Simulation summary

Q: What does r2SCAN+rVV10 give for a free-standing (101) film of 8 cation layers cut from polar orthorhombic (Pca21) Hf0.5Zr0.5O2 (polar axis c, Hf and Zr in alternate planes, with 3 HCl taken up on each face per 37 Å² cell) (remark: not checked against measurements; it may have no barrier to the lower form; only metastable)?
A: The layer-averaged cation Bader charge (cation layer 1, numbered from the positive face of the polarisation) is 2.59 e, the layer-averaged cation Bader charge (cation layer 2, numbered from the positive face of the polarisation) is 2.64 e, the layer-averaged cation Bader charge (cation layer 3, numbered from the positive face of the polarisation) is 2.66 e, the layer-averaged cation Bader charge (cation layer 4, numbered from the positive face of the polarisation) is 2.67 e, the layer-averaged cation Bader charge (cation layer 5, numbered from the positive face of the polarisation) is 2.68 e and the layer-averaged cation Bader charge (cation layer 6, numbered from the positive face of the polarisation) is 2.67 e.

Task: estimate the r2SCAN+rVV10 result for a freestanding (111)-oriented cubic Fm-3m ZrO2 thin film with a thickness of 5 cation layers (H2O adsorbed on both faces, 2 per 45 Å² on each) (remark: not checked against measurements; the film left that phase as it relaxed, and what it became depends on the search).
Answer: cation Bader charge averaged over cation layer 1 on both sides (layer 1 = outermost) 2.67 e, cation Bader charge averaged over cation layer 2 on both sides (layer 1 = outermost) 2.68 e and cation Bader charge averaged over cation layer 3 on both sides (layer 1 = outermost) 2.68 e

Task: estimate the r2SCAN+rVV10 result for a substrate-free HfO2 film 7 cation layers thick, cut parallel to the (112) plane of the tetragonal P42/nmc crystal (hkl relative to a 3.6 Å × 3.6 Å × 5.2 Å cell, unpassivated) (remark: not checked against measurements).
Answer: cation Bader charge averaged over cation layer 1 on both sides (layer 1 = outermost) 2.59 e, cation Bader charge averaged over cation layer 2 on both sides (layer 1 = outermost) 2.62 e, cation Bader charge averaged over cation layer 3 on both sides (layer 1 = outermost) 2.66 e and cation Bader charge averaged over cation layer 4 on both sides (layer 1 = outermost) 2.66 e